{"formula": "Fe4Co4PtNi", "sg": "Amm2", "case": "at 10 GPa", "xc": "DFT-PBEsol", "remark": "doubtful", "mean density of states in a window of roughly ±0.2 eV centred on EF [states/eV per atom]": 1.201, "spin polarization P close to the Fermi level [%]": -13.25}
{"formula": "Y2Co4Si3P", "sg": "P4mm", "case": "-2% axial strain in the [110] direction", "xc": "DFT-PBEsol", "volume [A^3/atom]": 13.8}
{"formula": "C11b Cr2Al", "case": "-2% axial strain in the [100] direction", "xc": "DFT-HSE06", "calculated bandgap energy [eV]": 0.00}
{"formula": "K2TaAlO6", "sg": "Fm-3m", "case": "-4.5% axial strain in the [001] direction", "xc": "r²SCAN+SOC", "calculated bandgap energy [eV]": 0.00}
{"formula": "Ti4TaGe5", "sg": "P4/mmm", "xc": "MVS", "remark": "doubtful", "n(193 nm)": 1.702}
{"formula": "ZrNbSi2Bi2", "sg": "P4mm", "case": "+2.4% axial strain in the [001] direction", "xc": "DFT-HSE06", "mean density of states in a window of roughly ±0.2 eV centred on EF [states/eV per atom]": 0.239}
{"formula": "MnFe4", "sg": "C2/m", "case": "+1.2% biaxial strain in the (001) plane", "xc": "DFT-r2SCAN", "mean density of states in a window of roughly ±0.2 eV centred on EF [states/eV per atom]": 0.914, "spin polarization P close to the Fermi level [%]": -21.22, "maximum site-projected spin moment [μB]": 3.093}
{"formula": "MgZn5Se2Te4", "sg": "P3m1", "case": "+1.2% isotropic strain within the (0001) plane", "xc": "DFT-r2SCAN", "directional harmonic mean hole mass ⟨1/mh*⟩⁻¹ [m₀]": 0.343, "total energy per atom referenced to zero strain [meV per atom]": 2.322, "average in-plane stress (σxx + σyy)/2 (tensile > 0) [GPa]": 1.181}
{"formula": "In3Ga4P4As3", "sg": "R3m", "case": "-4.5% isotropic strain within the (0001) plane", "xc": "DFT-HSE06", "volume [A^3/atom]": 22.2}
{"formula": "GeO", "sg": "I4/m", "xc": "r²SCAN+rVV10", "volume [A^3/atom]": 16.8}
{"formula": "HfS3", "sg": "P21/m", "case": "-1.5% axial strain in the [100] direction", "xc": "TASK", "CBM effective mass [m₀]": 0.63}
{"formula": "D022-MgAl3", "sg": "I4/mmm", "xc": "DFT-PBEsol", "mean density of states in a window of roughly ±0.2 eV centred on EF [states/eV per atom]": 0.387, "Fermi velocity averaged over the Fermi surface [10⁵ m/s]": 12.12, "polycrystalline shear modulus in the Voigt-Reuss-Hill approximation [GPa]": 34.58, "modulus of elasticity (Hill average) [GPa]": 88.99, "elastic tensor component C11 [GPa]": 108.4, "elastic tensor component C12 [GPa]": 52.33}